DFT results

trigonal Ag2BaS2(10-11) contacted by hexagonal Ta2GaC(0001) by r²SCAN+rVV10 with HSE06 band edges (remark: this method failed a lab check: a barrier's change between two metals on one substrate) -> n-type SBH 0.0188 eV, p-type SBH 1.97 eV
trigonal BaMg2P2(10-11) contacted by face-centered cubic Ag(111), fit 4 by r²SCAN+rVV10 with HSE06 band edges (remark: this method failed a lab check: a barrier's change between two metals on one substrate) -> n-type SBH 0.515 eV, p-type SBH 1.24 eV
P63/mmc Pt2B(0001) on Pn-3m Cu2O(111) by r²SCAN+rVV10 with HSE06 band edges (remark: this method failed a lab check: a barrier's change between two metals on one substrate) -> n-type SBH 0.969 eV, p-type SBH 0.983 eV
trigonal GaPO4(0001) contacted by hexagonal Nb2AlC(0001) by r²SCAN+rVV10 with HSE06 band edges (remark: this method failed a lab check: a barrier's change between two metals on one substrate) -> n-type SBH 1.50 eV, p-type SBH 5.21 eV
rocksaline MgMoN2(10-12) contacted by cubic NiAl(110) by r²SCAN+rVV10 with HSE06 band edges (remark: this method failed a lab check: a barrier's change between two metals on one substrate) -> n-type SBH 1.13 eV, p-type SBH 0.148 eV
orthorhombic CaTiO3(001) contacted by α-Al(111), fit 4 by r²SCAN+rVV10 with HSE06 band edges (remark: this method failed a lab check: a barrier's change between two metals on one substrate) -> n-type SBH 0.198 eV, p-type SBH 3.73 eV
trigonal SrZn2P2(10-11) contacted by face-centered cubic Ag(100), fit 2 by r²SCAN+rVV10 with HSE06 band edges (remark: this method failed a lab check: a barrier's change between two metals on one substrate) -> n-type SBH 0.782 eV, p-type SBH 0.663 eV
Pm-3m SrTl(110) on F-43m GaAs(110) by r²SCAN+rVV10 with HSE06 band edges (remark: this method failed a lab check: a barrier's change between two metals on one substrate) -> n-type SBH 0.708 eV, p-type SBH 0.598 eV
monoclinic Nb2O5(001) contacted by orthorhombic CuTe(001) by r²SCAN+rVV10 with HSE06 band edges (remark: this method failed a lab check: a barrier's change between two metals on one substrate) -> n-type SBH 0.311 eV, p-type SBH 3.80 eV
orthorhombic P(010) contacted by hexagonal Hf5Al3N(10-10) by r²SCAN+rVV10 with HSE06 band edges (remark: this method failed a lab check: a barrier's change between two metals on one substrate) -> n-type SBH 0.257 eV, p-type SBH 0.136 eV
P-421c Pd4S(001) on P21 HfZrO4(001) [ferroelectric hafnia (100)] by r²SCAN+rVV10 with HSE06 band edges (remark: this method failed a lab check: a barrier's change between two metals on one substrate) -> n-type SBH 2.05 eV, p-type SBH 3.67 eV
R-3m Sb(01-15) on Pnma CaSnO3(010) by r²SCAN+rVV10 with HSE06 band edges (remark: this method failed a lab check: a barrier's change between two metals on one substrate) -> n-type SBH 1.16 eV, p-type SBH 3.05 eV